Computed values

We ran r2SCAN+rVV10 on the etch step (*O)3Si(CH3) + HCl(g) → (*O)2SiCl(CH3) + *OH (HCl breaking the Si-O back bond) on amorphous SiO2 surface bearing 4.1 Si-CH3 groups per square nanometer (Si site with initial Si-O bond lengths of 1.62, 1.64 and 1.67 Å and Si-C of 1.85 Å, cleavage of the 1.62 Å bond, 1.45 nm² surface cell) (remark: this method missed its lab check on barriers; a higher saddle may lie on the way; may include the release of crowding strain; one patch of a glass that a learned potential made; one site of one small amorphous model; the saddle covers only part of the step) and found that its activation barrier relative to the adsorbed reactants is 1.20 eV, its ETS (relative to separated reactants) is 0.88 eV and its reverse activation energy is 0.27 eV.

We ran HSE06-D3(BJ)//r2SCAN+rVV10 on the reaction SiH4(g) + H* → SiH3* + H2(g) (exchange with a surface group; the molecule's Si atom gives one of its own H atoms to the leaving group, and takes the surface's) at a surface Si atom on H-terminated Si(111) (1.15 nm² supercell) (remark: not checked against measurements) and found that its activation barrier relative to the adsorbed state is 2.41 eV, its TS energy vs. separated reactants is 2.20 eV, its reverse barrier from the adsorbed products is 2.55 eV and its ΔE‡_overall, largest rise from any state to a subsequent one, desorption step included is 2.41 eV.